Calculated properties

| compound | theory | spacing [Å] |
|---|---|---|
| tungsten (110) on top of magnesium fluoride (101) (rutile type) | r2SCAN+rVV10 | 2.15 |
| copper (111) on top of carbon (111) (diamond structure) | r2SCAN+rVV10 | 2.01 |
| aluminum (111) on top of aluminum nitride (10−10) (wurtzite type) | r2SCAN+rVV10 | 2.23 |
| Cu<sub>3</sub>Au (111) on top of hafnium silicate (101) (zircon type) | r2SCAN+rVV10 | 2.29 |
| CuAu (101) on top of indium tantalate (−111) (wolframite type) | r2SCAN+rVV10 | 1.79 |
| calcium (001) on top of tantalum nitride (110) (rock salt structure) | r2SCAN+rVV10 | 1.58 |
| Ta(110) on BeAl2O4(100) (olivine structure) | r2SCAN+rVV10 | 2.04 |
| gold (001) on top of strontium molybdate (001) (scheelite type) | r2SCAN+rVV10 | 2.39 |
| copper (111) on top of zirconia (111) (baddeleyite structure) | r2SCAN+rVV10 | 1.61 |
| platinum (111) on top of zirconia (101) (tetragonal zirconia structure) | r2SCAN+rVV10 | 2.04 |
| nickel (111) on top of tantalum pentoxide (100) (B-type pentoxide type) | r2SCAN+rVV10 | 1.67 |
| Tl(0001) on Mg2SiO4(100) (olivine structure) | r2SCAN+rVV10 | 2.40 |